GeSb2Te4 in R3m / rev-vdW-DF2 / volume: 32 Å³ per atom
AgGaSe2O8 in C2/m, +1.2% uniaxial strain parallel to [001] / r²SCAN / volume: 13 Å³ per atom